{"compound": "C1 Ge2 Si1", "space_group": "Pmm2, no. 25", "system": "+1.5% biaxial strain in the (001) plane", "method": "DFT-LDA", "DOS near E_F (about ±0.2 eV) [states/eV per atom]": 0.220, "Fermi-surface average of v_F [10⁵ m/s]": 8.764}
{"compound": "Ru1 Ta3", "space_group": "Immm, no. 71", "method": "HISS", "DOS near E_F (about ±0.2 eV) [states/eV per atom]": 0.340, "Fermi-surface average of v_F [10⁵ m/s]": 6.230}
{"compound": "Pd2 Sb1 Sr1", "space_group": "R-3m, no. 166", "method": "GGA-PBEsol", "DOS near E_F (about ±0.2 eV) [states/eV per atom]": 0.443, "Fermi-surface average of v_F [10⁵ m/s]": 6.059, "Hill shear modulus [GPa]": 28.15, "Young's modulus (Voigt–Reuss–Hill average) [GPa]": 73.72, "single-crystal elastic constant C11 [GPa]": 154.9, "single-crystal elastic constant C12 [GPa]": 70.70}
{"compound": "S2 Se1 Te1 Ti2", "space_group": "P3m1, no. 156", "method": "rev-vdW-DF2", "DOS near E_F (about ±0.2 eV) [states/eV per atom]": 0.411}
{"compound": "YSc2GaN4", "space_group": "Cmmm", "system": "-0.8% biaxial strain in the (001) plane", "method": "r2SCANh", "theoretical energy band gap [eV]": 1.48}
{"compound": "Ni4 Ru1 Ta1", "space_group": "F-43m, no. 216", "method": "GGA-PBEsol", "average volume per atom [Å3/atom]": 11.8}
{"compound": "Ag1 Al1 Hg2 Te4", "space_group": "I-42m, no. 121", "system": "at 3 GPa", "method": "HSE06 hybrid DFT", "lattice parameter a [angstrom]": 6.351, "c [angstrom]": 12.33, "volumetric mass density [g/cm3]": 6.987, "mean nearest-neighbour distance [angstrom]": 2.659, "distance from mercury to the closest atom in its first coordination shell [angstrom]": 2.782, "longest Hg–X distance (X = first-shell neighbor) [angstrom]": 2.782}
{"compound": "Cu8 Ru1", "space_group": "I4/mmm, no. 139", "method": "GFN1-xTB (tight binding)", "bulk modulus B [GPa]": 78}
{"compound": "SrInGa", "space_group": "P3m1", "method": "r2SCAN meta-GGA", "remark": "doubtful: it relaxed to a cell whose proportions differ from the given one's by over 8%", "average volume per atom [Å3/atom]": 29.1}
{"compound": "Ni3In", "space_group": "Pm-3m", "system": "-2.4% uniaxial strain along [001]", "method": "HSE06 hybrid DFT", "remark": "without LO-TO splitting", "top zone-centre optical mode [cm-1]": 257}
{"compound": "Co2 Nb1 Zn1", "space_group": "Fm-3m, no. 225", "method": "GGA-PBEsol", "average volume per atom [Å3/atom]": 12.5}
{"compound": "C2 O6 Sr1 Zn1", "space_group": "R-3, no. 148", "system": "-0.75% biaxial strain in the (10-10) plane", "method": "r2SCAN meta-GGA", "remark": "without LO-TO splitting", "top zone-centre optical mode [cm-1]": 1426}
{"compound": "In5Ga2Sb3As4", "space_group": "R3m", "system": "-3.6% uniaxial strain along [0001], other dimensions held", "method": "GGA-PBEsol", "elastic strain energy [meV/atom]": 12.06, "uniaxial stress (tension positive) [GPa]": -3.738}
{"compound": "r-BN", "space_group": "R3m", "system": "-3% uniaxial strain along [11-20]", "method": "r2SCAN+rVV10", "mean strain normal to the load axis [%]": 0.280}
{"compound": "AgCdGaTe3", "space_group": "P1", "method": "BLYP", "average volume per atom [Å3/atom]": 36.1}
{"compound": "ZnWF6", "space_group": "P312", "method": "GGA-PBEsol", "remark": "doubtful: a missing or small moment may come from starting with too little spin, or none", "formation energy [eV atom⁻¹]": -2.20}